First-principles data

compound & symmetry & case & method & surface energy [J/m2] \\
\hline
TiNiGe$_2$ & Pmn2$_1$ & (100) slab, film 9.8 angstroms in thickness & PBE & 1.06 \\